Simulation summary

Task: estimate the Boltzmann equation in PET-MAD, on a structure that the potential relaxed and DFT didn't result for V2O5 (P21/m, no. 11) (temperature: 300).
Answer: MLIP-BTE mean free path Λ50 at 50% thermal conductivity accumulation at 300 K 12.3 nm

Q: What does Boltzmann equation in PET-MAD, on a structure that the potential relaxed and DFT didn't give for SbAsTe3 (R3m, no. 160) (temperature: 300)?
A: The MLIP-BTE mean free path Λ50 at 50% thermal conductivity accumulation at 300 K is 14.4 nm.

Q: What does Boltzmann equation in PET-MAD, on a structure that the potential relaxed and DFT didn't give for RbAl2GeAs (P3m1, no. 156) (temperature: 300)?
A: The MLIP-BTE mean free path Λ50 at 50% thermal conductivity accumulation at 300 K is 16.4 nm, the lattice thermal conductivity κa at 300 K (Boltzmann transport, ML potential) is 4.16 W/m-K, the κL along b at 300 K (BTE, MLIP) is 4.16 W/m-K and the lattice thermal conductivity along the c axis at 300 K (BTE, MLIP) is 1.79 W/m-K.